First-principles data

Rb2CuAuCl2Br4 (space group I4/mmm), at 0.5 GPa
functional: hybrid DFT (HSE06)
remark: doubtful: two programs disagree under PBEsol
shortest Au nearest-neighbour distance: 2.459 Å
maximum first-shell bond length around gold: 2.459 Å